Simulation summary

According to r²SCAN, P21/c monoclinic HfO2 with 6.25% Gd and 3.12% Ce cation-site substitution and 1.56% compensating O-site vacancies (stress-free, one quasi-random Hf29Gd2CeO63 cell) has a mean static relative permittivity at constant strain of 18.5, an ε_min^S (static, smallest principal value) of 15.7, a middle eigenvalue of the static dielectric tensor at fixed strain of 19.3 and a maximum principal value of the clamped static dielectric tensor (constant strain) of 20.6.
At the r²SCAN-D4//ωB97X-D3(BJ) level, the metathesis reaction RhCl(CO)2 + Al(CH3)3 → Rh(CH3)(CO)2 + Al(CH3)2Cl in the gas phase (remark: not checked against measurements) shows a ΔHr(T = 298 K) of -33.1 kJ/mol.
At the optB86b-vdW on r²SCAN geometries level, the point defect Ni(Sc) in ScAl3 [Pm-3m, no. 221] (rich limits set by the pure elements or spontaneous vacancies, ignoring other compounds) (remark: not checked against measurements) shows a solution energy of Ni under Al-rich conditions, relative to bulk Ni of -0.02 eV and a solution energy of Ni under Sc-rich conditions, relative to bulk Ni of 1.89 eV.
According to r²SCAN, a Zn atom (bonded to 4 O; to 5 O without the defect; 3.99 Å from the defect) at interstitial H (charge -1; as H on metal; nearest metals Zn at 1.6 Å, In at 1.9 Å, Zn at 2.4 Å, Zn at 2.7 Å and In at 2.8 Å) in amorphous indium-zinc oxide (1:1 In:Zn) (remark: not checked against measurements; a learned potential made the glass; usually not the lowest form at this charge; without the cell's charged background, about 0.2 eV higher per unit of positive charge; with the core hole its sign may differ) has a Zn 1s binding energy shift in the initial-state approximation, relative to the Zn mean in the pristine film of 0.25 eV and a ΔEB(Zn 1s, initial state) with respect to the same site in the defect-free cell of 0.28 eV.
According to B2GP-PLYP-D3(BJ)//ωB97X-D3(BJ), the gas-phase dissociation InMe3(NCMe) → InMe2(NCMe) + CH3 (NCMe: acetonitrile) (remark: not checked against measurements) has a 0 K bond dissociation energy of 2.76 eV.
At the ωB97M-V//ωB97X-D3(BJ) level, the reaction COF2(g) + e⁻ → FCO(g) + F⁻(g) (remark: not checked against measurements) shows a thermodynamic threshold (T = 0 K) of 1.92 eV.
According to PBEsol ΔSCF on r²SCAN+rVV10 geometries, an F atom (bonded to Si of the surface) of reacted BF3 (split into BF2 (on O) and F (on Si)) on surface of dried amorphous SiO2, with exposed Si atoms under strain and 1.4 free OH per square nanometre (coverage 0.69 per nm²) (remark: its lab check passed, but had no case like this; one small patch, and a learned potential made the glass; the surface is metastable, as it has a lower form; other products may be lower) has a BE(F 1s) relative to E_vac of the surface prior to adsorption (single-line experimental calibration) of 692.69 eV.
According to GGA-PBEsol, wurtzite AlN with Mg on 8.33% of the cation sites and Ta on 4.17% of the cation sites (stress-free, one quasi-random Al42Mg4Ta2N48 cell, single domain) (remark: not checked against measurements) has a piezoelectric tensor component e33 of 1.78 C m⁻², a piezoelectric tensor component e31 of -0.63 C m⁻², a piezoelectric tensor component e15 of -0.32 C m⁻² and a thin-film piezoelectric stress constant e31,f (clamped) of -1.30 C m⁻².
At the rev-vdW-DF2 level, Rh(211) with an adlayer of F atoms (1.07 nm² cell) (remark: the surface itself rearranges) shows a φ (coverage 15.0 nm⁻²) of 7.48 eV and a mean Bader charge per adsorbate at 15.0 per nm² of -0.53 e.
At the CCSD(T)//ωB97X-D3(BJ) level, the gas-phase ion-pair formation e⁻ + SiH2Me → SiH2⁻ + CH3⁺ + e⁻ (remark: not checked against measurements) shows a thermodynamic threshold (T = 0 K) of 11.46 eV.
At the PBE0-D3(BJ)//ωB97X-D3(BJ) level, the gas-phase dissociation ZnCl2(py) → ZnCl(py) + Cl (py: pyridine) (remark: not checked against measurements) shows a 0 K bond dissociation energy of 4.69 eV.
At the r²SCAN+rVV10 level, the reaction Ru* + 3 Hhfac(g) → Ru(hfac)3(g) + 1.5 H2(g) at the added Ru atom (originally bonded to 3 Ru) on Ru(0001) with an adatom (1.57 nm² cell) (remark: not checked against measurements) shows a ΔE_overall per atom removed of -1.33 eV.
According to ωB97M-V//r²SCAN+rVV10, a neutral Ge atom on Si's site in 4H-SiC(0001):H (0.98 nm² cell) (remark: r2SCAN+rVV10 missed its lab check) has a segregation energy from the fifth atomic layer to the top atomic layer (negative if favourable) of -0.22 eV and a segregation energy E_seg in the third atomic layer relative to the fifth (negative if favourable) of 0.02 eV.
At the HSE level, the point defect Vac(Ge) in zinc-blende Si0.5Ge0.5 (an ordered alloy, charge -1, spin 1/2, about Cs symmetry, nucleus: Ge with 4 Si at 2.40 to 2.42 Å, 6.26 Å from the atom with the most spin) (remark: a lower, rearranged state exists; the state is in doubt; the ground state is unsure) shows a Voronoi atomic spin population ρ of 0.014 electrons, a s-projected spin magnetization within the atom's PAW sphere of 0.001 electrons, a local p-channel spin population (PAW-sphere projection) of 0.008 electrons and an integrated d spin density inside the atomic PAW sphere of 0.001 electrons.
At the LAK + a wind-force scattering model level, the jump of one matrix aluminum atom into an adjacent vacant aluminum site in AlOs [Pm-3m, no. 221] (3 Å jump with fractional vector 1, 0, 0) (remark: the same calculation in r2SCAN missed its lab check; its sign is often wrong in transition metals) shows a K (= Z*w·ρ, j ∥ jump direction, negative along the electron flow) of 75 uOhm cm.
At the RPBE on r²SCAN+rVV10 geometries level, a shorted capacitor of tetragonal (P4mm) BaTiO3 (001) between O-ended RuO2(110) electrodes (11 cation planes thick, ending in BaO, rutile RuO2 strained to fit the film, single domain) (remark: the same calculation in HSE06 missed its lab check; an interface reacted; sensitive to spin) shows a Schottky barrier for electrons ΦBn (P away from the contact) of 0.67 eV, an electron barrier height for polarization directed toward the interface of 0.57 eV, a depth of the valence-band maximum below the electrode Fermi level (P away from the interface) of 1.22 eV and a depth of the valence-band maximum below the electrode Fermi level (P toward the interface) of 1.31 eV.